- amorphous Ge6Te60Se34: r2SCAN+rVV10 (remark: a learned potential made the glass; this method failed its lab check; its conductivities tend to be low) vibrational thermal conductivity at 100 K in the Allen–Feldman model 0.125 W/(m·K), vibrational thermal conductivity at 150 K in the Allen–Feldman model 0.129 W/(m·K), vibrational thermal conductivity at 200 K in the Allen–Feldman model 0.130 W/(m·K), vibrational thermal conductivity at 250 K in the Allen–Feldman model 0.131 W/(m·K), vibrational thermal conductivity at 400 K in the Allen–Feldman model 0.132 W/(m·K), vibrational thermal conductivity at 500 K in the Allen–Feldman model 0.132 W/(m·K)
- glassy silicon-tellurium-selenium (21 at.% Si, 27 at.% Te and 52 at.% Se): r2SCAN+rVV10 (remark: a learned potential made the glass; this method failed its lab check; its conductivities tend to be low) vibrational thermal conductivity at 600 K in the Allen–Feldman model 0.134 W/(m·K)
- glassy silicon-arsenic-antimony-selenium (25 at.% Si, 7 at.% As, 10 at.% Sb and 58 at.% Se): r2SCAN+rVV10 (remark: a learned potential made the glass; this method failed its lab check; its conductivities tend to be low) vibrational thermal conductivity at 100 K in the Allen–Feldman model 0.123 W/(m·K), vibrational thermal conductivity at 150 K in the Allen–Feldman model 0.132 W/(m·K), vibrational thermal conductivity at 200 K in the Allen–Feldman model 0.137 W/(m·K), vibrational thermal conductivity at 250 K in the Allen–Feldman model 0.141 W/(m·K), vibrational thermal conductivity at 400 K in the Allen–Feldman model 0.145 W/(m·K), vibrational thermal conductivity at 500 K in the Allen–Feldman model 0.146 W/(m·K)
- glassy germanium-arsenic-selenium (43 at.% Ge, 17 at.% As and 40 at.% Se): r2SCAN+rVV10 (remark: a learned potential made the glass; this method failed its lab check; its conductivities tend to be low) vibrational thermal conductivity at 100 K in the Allen–Feldman model 0.171 W/(m·K), vibrational thermal conductivity at 150 K in the Allen–Feldman model 0.184 W/(m·K), vibrational thermal conductivity at 200 K in the Allen–Feldman model 0.190 W/(m·K), vibrational thermal conductivity at 250 K in the Allen–Feldman model 0.193 W/(m·K), vibrational thermal conductivity at 400 K in the Allen–Feldman model 0.196 W/(m·K), vibrational thermal conductivity at 500 K in the Allen–Feldman model 0.197 W/(m·K)
- glassy In$_{31.2}$Ge$_{7.3}$O$_{61.5}$: r2SCAN+rVV10 (remark: a learned potential made the glass; this method failed its lab check; its conductivities tend to be low) vibrational thermal conductivity at 600 K in the Allen–Feldman model 0.855 W/(m·K)
- glassy antimony-tellurium (44 at.% Sb and 56 at.% Te): r2SCAN+rVV10 (remark: a learned potential made the glass; this method failed its lab check; its conductivities tend to be low) vibrational thermal conductivity at 100 K in the Allen–Feldman model 0.153 W/(m·K), vibrational thermal conductivity at 150 K in the Allen–Feldman model 0.160 W/(m·K), vibrational thermal conductivity at 200 K in the Allen–Feldman model 0.163 W/(m·K), vibrational thermal conductivity at 250 K in the Allen–Feldman model 0.164 W/(m·K), vibrational thermal conductivity at 400 K in the Allen–Feldman model 0.165 W/(m·K), vibrational thermal conductivity at 500 K in the Allen–Feldman model 0.166 W/(m·K)
- glassy Si$_{21.2}$O$_{57.9}$Ca$_{6.7}$Mg$_{3.6}$Na$_{8.1}$Li$_{2.4}$: r2SCAN+rVV10 (remark: a learned potential made the glass; this method failed its lab check; its conductivities tend to be low) vibrational thermal conductivity at 100 K in the Allen–Feldman model 0.453 W/(m·K), vibrational thermal conductivity at 150 K in the Allen–Feldman model 0.609 W/(m·K), vibrational thermal conductivity at 200 K in the Allen–Feldman model 0.711 W/(m·K), vibrational thermal conductivity at 250 K in the Allen–Feldman model 0.781 W/(m·K), vibrational thermal conductivity at 400 K in the Allen–Feldman model 0.898 W/(m·K), vibrational thermal conductivity at 500 K in the Allen–Feldman model 0.938 W/(m·K)
- amorphous Ge25As14Se55Te6: r2SCAN+rVV10 (remark: a learned potential made the glass; this method failed its lab check; its conductivities tend to be low) vibrational thermal conductivity at 100 K in the Allen–Feldman model 0.135 W/(m·K), vibrational thermal conductivity at 150 K in the Allen–Feldman model 0.144 W/(m·K), vibrational thermal conductivity at 200 K in the Allen–Feldman model 0.148 W/(m·K), vibrational thermal conductivity at 250 K in the Allen–Feldman model 0.150 W/(m·K), vibrational thermal conductivity at 400 K in the Allen–Feldman model 0.152 W/(m·K), vibrational thermal conductivity at 500 K in the Allen–Feldman model 0.153 W/(m·K)
- glassy In$_{35.4}$Zn$_{5.8}$O$_{58.8}$: r2SCAN+rVV10 (remark: a learned potential made the glass; this method failed its lab check; its conductivities tend to be low) vibrational thermal conductivity at 600 K in the Allen–Feldman model 0.897 W/(m·K)
- glassy Al$_{21.9}$B$_{10.7}$Na$_{4.9}$Si$_{3.7}$O$_{58.8}$: r2SCAN+rVV10 (remark: a learned potential made the glass; this method failed its lab check; its conductivities tend to be low) vibrational thermal conductivity at 100 K in the Allen–Feldman model 0.430 W/(m·K), vibrational thermal conductivity at 150 K in the Allen–Feldman model 0.617 W/(m·K), vibrational thermal conductivity at 200 K in the Allen–Feldman model 0.751 W/(m·K), vibrational thermal conductivity at 250 K in the Allen–Feldman model 0.848 W/(m·K), vibrational thermal conductivity at 400 K in the Allen–Feldman model 1.01 W/(m·K), vibrational thermal conductivity at 500 K in the Allen–Feldman model 1.07 W/(m·K)
- amorphous Si69Al20Zr11 oxynitride with 31% N: r2SCAN+rVV10 (remark: a learned potential made the glass; this method failed its lab check; its conductivities tend to be low) vibrational thermal conductivity at 600 K in the Allen–Feldman model 1.25 W/(m·K)
- glassy Si$_{30.2}$Al$_{6.6}$O$_{48.6}$N$_{14.5}$: r2SCAN+rVV10 (remark: a learned potential made the glass; this method failed its lab check; its conductivities tend to be low) vibrational thermal conductivity at 600 K in the Allen–Feldman model 1.24 W/(m·K)
- amorphous As15Se85: r2SCAN+rVV10 (remark: a learned potential made the glass; this method failed its lab check; its conductivities tend to be low) vibrational thermal conductivity at 100 K in the Allen–Feldman model 0.123 W/(m·K), vibrational thermal conductivity at 150 K in the Allen–Feldman model 0.129 W/(m·K), vibrational thermal conductivity at 200 K in the Allen–Feldman model 0.131 W/(m·K), vibrational thermal conductivity at 250 K in the Allen–Feldman model 0.133 W/(m·K), vibrational thermal conductivity at 400 K in the Allen–Feldman model 0.134 W/(m·K), vibrational thermal conductivity at 500 K in the Allen–Feldman model 0.135 W/(m·K)
- glassy In$_{30.6}$Al$_{5.1}$Si$_{3.5}$O$_{60.7}$: r2SCAN+rVV10 (remark: a learned potential made the glass; this method failed its lab check; its conductivities tend to be low) vibrational thermal conductivity at 100 K in the Allen–Feldman model 0.414 W/(m·K), vibrational thermal conductivity at 150 K in the Allen–Feldman model 0.540 W/(m·K), vibrational thermal conductivity at 200 K in the Allen–Feldman model 0.626 W/(m·K), vibrational thermal conductivity at 250 K in the Allen–Feldman model 0.685 W/(m·K), vibrational thermal conductivity at 400 K in the Allen–Feldman model 0.775 W/(m·K), vibrational thermal conductivity at 500 K in the Allen–Feldman model 0.801 W/(m·K)
- glassy Zn$_{20.5}$Ge$_{10.7}$In$_{5.3}$Sn$_{4.5}$O$_{58.9}$: r2SCAN+rVV10 (remark: a learned potential made the glass; this method failed its lab check; its conductivities tend to be low) vibrational thermal conductivity at 100 K in the Allen–Feldman model 0.446 W/(m·K), vibrational thermal conductivity at 150 K in the Allen–Feldman model 0.572 W/(m·K), vibrational thermal conductivity at 200 K in the Allen–Feldman model 0.653 W/(m·K), vibrational thermal conductivity at 250 K in the Allen–Feldman model 0.707 W/(m·K), vibrational thermal conductivity at 400 K in the Allen–Feldman model 0.791 W/(m·K), vibrational thermal conductivity at 500 K in the Allen–Feldman model 0.816 W/(m·K)
- glassy Sn$_{14.6}$In$_{11.9}$W$_{6.6}$O$_{66.9}$: r2SCAN+rVV10 (remark: a learned potential made the glass; this method failed its lab check; its conductivities tend to be low) vibrational thermal conductivity at 100 K in the Allen–Feldman model 0.386 W/(m·K), vibrational thermal conductivity at 150 K in the Allen–Feldman model 0.504 W/(m·K), vibrational thermal conductivity at 200 K in the Allen–Feldman model 0.584 W/(m·K), vibrational thermal conductivity at 250 K in the Allen–Feldman model 0.640 W/(m·K), vibrational thermal conductivity at 400 K in the Allen–Feldman model 0.730 W/(m·K), vibrational thermal conductivity at 500 K in the Allen–Feldman model 0.758 W/(m·K)
- glassy Hf$_{22.9}$Sr$_{13.3}$Sc$_{1.9}$O$_{61.9}$: r2SCAN+rVV10 (remark: a learned potential made the glass; this method failed its lab check; its conductivities tend to be low) vibrational thermal conductivity at 600 K in the Allen–Feldman model 0.794 W/(m·K)
- amorphous Ge31As19Se50: r2SCAN+rVV10 (remark: a learned potential made the glass; this method failed its lab check; its conductivities tend to be low) vibrational thermal conductivity at 600 K in the Allen–Feldman model 0.175 W/(m·K)
- glassy silicon-tellurium-selenium (12 at.% Si, 82 at.% Te and 6 at.% Se): r2SCAN+rVV10 (remark: a learned potential made the glass; this method failed its lab check; its conductivities tend to be low) vibrational thermal conductivity at 100 K in the Allen–Feldman model 0.115 W/(m·K), vibrational thermal conductivity at 150 K in the Allen–Feldman model 0.118 W/(m·K), vibrational thermal conductivity at 200 K in the Allen–Feldman model 0.120 W/(m·K), vibrational thermal conductivity at 250 K in the Allen–Feldman model 0.120 W/(m·K), vibrational thermal conductivity at 400 K in the Allen–Feldman model 0.121 W/(m·K), vibrational thermal conductivity at 500 K in the Allen–Feldman model 0.121 W/(m·K)
- glassy Al$_{17.8}$La$_{13.9}$Hf$_{6.9}$O$_{61.4}$: r2SCAN+rVV10 (remark: a learned potential made the glass; this method failed its lab check; its conductivities tend to be low) vibrational thermal conductivity at 600 K in the Allen–Feldman model 0.915 W/(m·K)
- amorphous Ge8Se61S31: r2SCAN+rVV10 (remark: a learned potential made the glass; this method failed its lab check; its conductivities tend to be low) vibrational thermal conductivity at 600 K in the Allen–Feldman model 0.130 W/(m·K)
- glassy indium-germanium-arsenic-sulfur (6 at.% In, 23 at.% Ge, 20 at.% As and 51 at.% S): r2SCAN+rVV10 (remark: a learned potential made the glass; this method failed its lab check; its conductivities tend to be low) vibrational thermal conductivity at 600 K in the Allen–Feldman model 0.207 W/(m·K)
- non-crystalline Bi-Zr-O (cation ratio Bi:Zr = 50:50): r2SCAN+rVV10 (remark: a learned potential made the glass; the cells have voids; this method failed its lab check; its conductivities tend to be low) vibrational thermal conductivity at 600 K in the Allen–Feldman model 0.762 W/(m·K)
- glassy InGaO$_{3}$: r2SCAN+rVV10 (remark: a learned potential made the glass; this method failed its lab check; its conductivities tend to be low) vibrational thermal conductivity at 100 K in the Allen–Feldman model 0.448 W/(m·K), vibrational thermal conductivity at 150 K in the Allen–Feldman model 0.583 W/(m·K), vibrational thermal conductivity at 200 K in the Allen–Feldman model 0.673 W/(m·K), vibrational thermal conductivity at 250 K in the Allen–Feldman model 0.735 W/(m·K), vibrational thermal conductivity at 400 K in the Allen–Feldman model 0.831 W/(m·K), vibrational thermal conductivity at 500 K in the Allen–Feldman model 0.859 W/(m·K)
- amorphous Si43Y26Al24B7 oxide: r2SCAN+rVV10 (remark: a learned potential made the glass; this method failed its lab check; its conductivities tend to be low) vibrational thermal conductivity at 100 K in the Allen–Feldman model 0.411 W/(m·K), vibrational thermal conductivity at 150 K in the Allen–Feldman model 0.567 W/(m·K), vibrational thermal conductivity at 200 K in the Allen–Feldman model 0.676 W/(m·K), vibrational thermal conductivity at 250 K in the Allen–Feldman model 0.754 W/(m·K), vibrational thermal conductivity at 400 K in the Allen–Feldman model 0.887 W/(m·K), vibrational thermal conductivity at 500 K in the Allen–Feldman model 0.932 W/(m·K)
- amorphous Ge35Sb15S50: r2SCAN+rVV10 (remark: a learned potential made the glass; this method failed its lab check; its conductivities tend to be low) vibrational thermal conductivity at 600 K in the Allen–Feldman model 0.205 W/(m·K)
- amorphous Si46Sn15Te39: r2SCAN+rVV10 (remark: a learned potential made the glass; this method failed its lab check; its conductivities tend to be low) vibrational thermal conductivity at 600 K in the Allen–Feldman model 0.164 W/(m·K)
- glassy Zr$_{15.8}$Ti$_{10.4}$W$_{5.4}$O$_{68.5}$: r2SCAN+rVV10 (remark: a learned potential made the glass; this method failed its lab check; its conductivities tend to be low) vibrational thermal conductivity at 100 K in the Allen–Feldman model 0.446 W/(m·K), vibrational thermal conductivity at 150 K in the Allen–Feldman model 0.634 W/(m·K), vibrational thermal conductivity at 200 K in the Allen–Feldman model 0.770 W/(m·K), vibrational thermal conductivity at 250 K in the Allen–Feldman model 0.869 W/(m·K), vibrational thermal conductivity at 400 K in the Allen–Feldman model 1.03 W/(m·K), vibrational thermal conductivity at 500 K in the Allen–Feldman model 1.08 W/(m·K)
- glassy Si$_{17.9}$Al$_{14.3}$Ge$_{3.6}$O$_{64.3}$: r2SCAN+rVV10 (remark: a learned potential made the glass; this method failed its lab check; its conductivities tend to be low) vibrational thermal conductivity at 600 K in the Allen–Feldman model 1.13 W/(m·K)
- glassy germanium-antimony-selenium (12 at.% Ge, 34 at.% Sb and 54 at.% Se): r2SCAN+rVV10 (remark: a learned potential made the glass; this method failed its lab check; its conductivities tend to be low) vibrational thermal conductivity at 100 K in the Allen–Feldman model 0.141 W/(m·K), vibrational thermal conductivity at 150 K in the Allen–Feldman model 0.150 W/(m·K), vibrational thermal conductivity at 200 K in the Allen–Feldman model 0.153 W/(m·K), vibrational thermal conductivity at 250 K in the Allen–Feldman model 0.155 W/(m·K), vibrational thermal conductivity at 400 K in the Allen–Feldman model 0.157 W/(m·K), vibrational thermal conductivity at 500 K in the Allen–Feldman model 0.157 W/(m·K)
- glassy Zr$_{18.9}$Bi$_{11.3}$Pb$_{7.5}$O$_{62.3}$: r2SCAN+rVV10 (remark: a learned potential made the glass; this method failed its lab check; its conductivities tend to be low) vibrational thermal conductivity at 100 K in the Allen–Feldman model 0.285 W/(m·K), vibrational thermal conductivity at 150 K in the Allen–Feldman model 0.397 W/(m·K), vibrational thermal conductivity at 200 K in the Allen–Feldman model 0.479 W/(m·K), vibrational thermal conductivity at 250 K in the Allen–Feldman model 0.535 W/(m·K), vibrational thermal conductivity at 400 K in the Allen–Feldman model 0.621 W/(m·K), vibrational thermal conductivity at 500 K in the Allen–Feldman model 0.646 W/(m·K)
- glassy Hf$_{26.3}$Ba$_{16.8}$O$_{31.9}$N$_{25}$: r2SCAN+rVV10 (remark: a learned potential made the glass; this method failed its lab check; its conductivities tend to be low) vibrational thermal conductivity at 600 K in the Allen–Feldman model 0.630 W/(m·K)